{"compound": "HgAu2S2", "space_group": "P212121", "method": "DFT-HSE06", "theoretical direct band gap [eV]": 1.62}
{"compound": "KMoO(PO4)Cl", "space_group": "P4/nmm", "method": "r2SCAN+U", "theoretical direct band gap [eV]": 2.34}
{"compound": "LiGaBr4 (lithium tetrabromogallate)", "space_group": "P21/c", "method": "HSE06+D3", "theoretical direct band gap [eV]": 4.73, "mass density [g/cm3]": 4.04, "decomposition energy ΔE_d (compound minus competing phases) [meV per atom]": -29}
{"compound": "BaCu2Te2", "space_group": "Pnma", "method": "DFT-HSE06", "theoretical direct band gap [eV]": 1.23}
{"compound": "Ca2Fe3O8", "space_group": "P1", "method": "r2SCAN+U", "theoretical direct band gap [eV]": 0.74}
{"compound": "LuYCl6", "space_group": "R3", "method": "DFT-r2SCAN", "theoretical direct band gap [eV]": 5.61}
{"compound": "Na2Mn3F12", "space_group": "R-3", "method": "r2SCAN+U", "theoretical direct band gap [eV]": 1.50}
{"compound": "KSbF6 (potassium antimony hexafluoride)", "space_group": "Cmcm", "method": "DFT-PBE", "theoretical direct band gap [eV]": 5.33}